Simulation summary

Calculations on MnAgF6 [R-3] with LDA yield a theoretical VBM–CBM gap of 0.00 eV.